Simulation summary

We ran r2SCAN+D3(BJ) on a two-dimensional crystal of MgCd2Cl6 in C2/m, monoclinic (3-layer-thick film) and found that its electron affinity is 3.66 eV.
When a La2YIn3Te6(010) slab in C2/m, monoclinic (slab thickness = 6.7 Å) is calculated with r²SCAN, the electron affinity is 3.36 eV.
We ran HSE06 on a MgZn2Te3(100) slab in I-4m2, tetragonal (slab thickness = 8.7 Å) and found that its electron affinity is 3.14 eV.
We ran r²SCAN on the (11-20) surface of TlCoBiCl6 in P312 (6.7 Å film) and found that its electron affinity is 4.75 eV.
We ran PBEsol on the (001) surface plane of CdTe (cadmium(II) telluride) in Pbca, orthorhombic (slab thickness = 8.0 Å) and found that its electron affinity is 3.79 eV. In experiments on CdTe (F-43m), the electron affinity is 4.28 eV (p-type).
When the (010) surface plane of Ba2SiO4 (dibarium silicate) in P21/m, monoclinic (slab thickness = 11.4 Å) is calculated with HLE16, the electron affinity is 1.84 eV.
When a Bi dopant on a Se site in a sheet of Sn2S3Se (sublattice concentration 1/6) is calculated with PBEsol (remark: doubtful), the electron affinity is 5.74 eV.
We ran HSE06 on a Pb3Sn2Se4Te(11-20) slab in R3m, rhombohedral (slab thickness = 4.3 Å) and found that its electron affinity is 3.23 eV.
We ran r2SCAN+D4 on a CdZn2SeTe2(100) slab in I-4m2, tetragonal (slab thickness = 6.4 Å) and found that its electron affinity is 3.69 eV.
When a CaHgO2(11-20) slab in P63/mmc, hexagonal (slab thickness = 5.3 Å) is calculated with LDA, the electron affinity is 2.84 eV.
We ran HLE16 on the (001) surface of CsBH4 in F-43m (14.4 Å film) and found that its electron affinity is 0.98 eV.
When a BaMnAs2O8(100) slab in C2/m, monoclinic (slab thickness = 4.0 Å) is calculated with r²SCAN (remark: not the ground state), the electron affinity is 6.46 eV.
We ran r²SCAN on the (100) surface of Ag2CuInS4 in I-4 (5.6 Å film) and found that its electron affinity is 4.40 eV.
We ran HSE06 on a Mg2Nb2O7(010) slab in C2/m, monoclinic (slab thickness = 4.4 Å) and found that its electron affinity is 2.29 eV.
When the (001) surface of ZrTiO4 in P21 (15.3 Å film) is calculated with SCAN, the electron affinity is 1.25 eV.
We ran r²SCAN on a Ca4MgTe5(11-20) slab in R-3m, rhombohedral (slab thickness = 8.8 Å) and found that its electron affinity is 2.56 eV.
We ran HISS+SOC on a Mg2Zn3S4Se(010) slab in Cm, monoclinic (slab thickness = 5.9 Å) and found that its electron affinity is 2.88 eV.
When a (110)-oriented film of LaCN2F (approximately 13 Å thick, indexed in the ordered unit cell, with Cl on the outermost F sites) is calculated with r²SCAN, the electron affinity is 3.15 eV.
We ran r2SCAN+D3(BJ) on a sheet of In2S3 in Cm (3 layers) (remark: doubtful) and found that its electron affinity is 5.31 eV.
When a BaV2CoO8(10-10) slab in P-3, trigonal (slab thickness = 4.5 Å) is calculated with LDA, the electron affinity is 7.00 eV.
We ran LAK on the (10-10) surface plane of Mg3N2 (trimagnesium dinitride) in P63/mmc, hexagonal (slab thickness = 12.0 Å) and found that its electron affinity is 2.90 eV.
We ran PBEsol on the (010) surface of MgHgS2 in Pna21 (8.1 Å film) and found that its electron affinity is 4.22 eV.
When a Li2TlAsS4(100) slab in I-42m, tetragonal (slab thickness = 9.9 Å) is calculated with r2SCAN+SOC, the electron affinity is 4.12 eV.
We ran WC on the (100) surface of Cs2CaClI3 in Immm (10.7 Å film) and found that its electron affinity is 1.70 eV.
We ran MGGAC on a RbNdS2(11-20) slab in R-3m, rhombohedral (slab thickness = 4.1 Å) and found that its electron affinity is 2.44 eV.
We ran HISS on a Sr2AuN(11-20) slab in R-3m, rhombohedral (slab thickness = 3.8 Å) and found that its electron affinity is 1.58 eV.
When a Tl2Cu2HfS4(010) slab in C2/m, monoclinic (slab thickness = 5.6 Å) is calculated with PBEsol, the electron affinity is 3.54 eV.
When the (010) surface of MgCdZnTe3 in Imm2 (8.9 Å film) is calculated with HSE06, the electron affinity is 3.32 eV.
We ran PBEsol on neutral antisite P on the Ag sublattice in a sheet of Ag2CdP2S6 (supercell of 33 atoms) (remark: doubtful) and found that its electron affinity is 4.14 eV.
We ran HISS on a (010)-oriented film of NaGaO2 (sodium metagallate) (approx. thickness 7 Å, Cu instead of the outermost Na) and found that its electron affinity is 3.32 eV.
We ran PBEsol on a Rb2CuTaSe4(010) slab in Fddd, orthorhombic (slab thickness = 10.4 Å) and found that its electron affinity is 3.27 eV.
When a sheet of WTe2 is calculated with LDA, the electron affinity is 4.02 eV.